Computed values

At the PBEsol level, triclinic Al5Ga3Sb7As (#1) (remark: doubtful: it includes the strain energy of another functional's geometry) shows a ΔEf of -0.1 eV atom⁻¹.
According to r2SCAN, Ta3CN2 (R32) has a ΔEf of -1.0 eV atom⁻¹.
At the PET-OMat-S+D3(BJ) (machine-learned potential) level, monoclinic InAl3Sr2S8 (#6) shows a ΔEf of -1.5 eV atom⁻¹.
According to SevenNet-l3i5 (machine-learned potential), a sheet of NbW3Te3SSe4 has a ΔEf of -0.5 eV atom⁻¹.
According to PET-OMat-S (machine-learned potential), a 2D sheet of BiGaSb6Se4Te8 has a ΔEf of -0.2 eV atom⁻¹.
At the AM05 level, Ti2Pt2GeSi (R3m) (remark: doubtful: it includes the strain energy of another functional's geometry) shows a ΔEf of -0.9 eV atom⁻¹.
At the LDA level, a 2D sheet of monoclinic MnCdCl4 (#12) (1-layer) shows a ΔEf of -1.2 eV atom⁻¹.
At the PBEsol level, monoclinic KH2P (#11) (remark: doubtful: it includes the strain energy of another functional's geometry) shows a ΔEf of -0.3 eV atom⁻¹.
At the r2SCAN level, monoclinic SnSi5 (#11) shows a ΔEf of 0.1 eV atom⁻¹.
According to WC, monoclinic SnMg2SiN4 (#7) (remark: doubtful: it includes the strain energy of another functional's geometry) has a ΔEf of -0.8 eV atom⁻¹.
According to PBE, monoclinic PtSeS (#14) (remark: doubtful: it includes the strain energy of another functional's geometry) has a ΔEf of -0.3 eV atom⁻¹.
At the PBEsol level, delafossite InCuO2 (remark: doubtful: it includes the strain energy of another functional's geometry) shows a ΔEf of -1.2 eV atom⁻¹.
At the PET-OMat-S (machine-learned potential) level, orthorhombic Co4SiGe (#26) shows a ΔEf of -0.3 eV atom⁻¹.
At the PBE level, orthorhombic HgZnCdMgTe4 (#39) shows a ΔEf of -0.5 eV atom⁻¹.
According to r2SCAN, beta-Ge3N4 (P63/m) (remark: doubtful: it includes the strain energy of another functional's geometry) has a ΔEf of -0.2 eV atom⁻¹. As measured, Ge3N4 (phase not stated) has a formation enthalpy of -65.3 kJ/mol (298 K).
According to PBEsol, Mg5Zn2Se7 (Immm) has a ΔEf of -1.0 eV atom⁻¹.
According to revPBE, orthorhombic Au3Ag2Sr (#65) (remark: doubtful: it includes the strain energy of another functional's geometry) has a ΔEf of -0.4 eV atom⁻¹.
According to PBEsol, tetragonal Hg2Ca3 (#127) has a ΔEf of -0.5 eV atom⁻¹. When Hg2Ca3 (P4/mbm) is measured, the formation enthalpy is -239 kJ/mol (298 K, Knudsen effusion mass spectrometry).
At the PBE level, triclinic ZrHf2Si3O12 (#1) (remark: doubtful: it includes the strain energy of another functional's geometry) shows a ΔEf of -3.0 eV atom⁻¹.
At the PET-OMat-S (machine-learned potential) level, cubic CoHfSi (#216) shows a ΔEf of -0.6 eV atom⁻¹.
At the LDA level, trigonal Sn2TiZrS8 (#156) (remark: doubtful: it includes the strain energy of another functional's geometry) shows a ΔEf of -1.0 eV atom⁻¹.
According to PET-MAD-S 1.6 (machine-learned potential), cubic In4AsP3 (#215) has a ΔEf of -0.4 eV atom⁻¹.
According to PBE+D4, rhombohedral Cd4MgSe3Te2 (#160) (remark: doubtful: it includes the strain energy of another functional's geometry) has a ΔEf of -0.6 eV atom⁻¹.
According to PBEsol, orthorhombic ZrHfPbBaO6 (#47) has a ΔEf of -3.0 eV atom⁻¹.